mBEEF run on ordered Sn₀.₅Ge₀.₅S (space group R-3m, #166) finished: volume = 22.0 Å³ per atom